First-principles data

With DFT (PBE), we obtain for SrPbTi2O6 (space group P4/mmm, No. 123) ((001) in-plane biaxial strain of +1.5%, no out-of-plane cell relaxation) a theoretical smallest direct gap of 1.980 eV.
With SevenNet-l3i5 (machine-learned potential), we obtain for ZrTiO4 (space group Cmmm) a volume of 12.0 Å³ per atom.
With r2SCAN meta-GGA, we obtain for RuNiGeSi (space group P21, No. 4) (under uniaxial strain of +0.5% in the [010] direction) a theoretical band gap of 0.00 eV.
With DFT (PBE), we obtain for Cr3In2 (space group R-3m, No. 166) a volume of 16.4 Å³ per atom.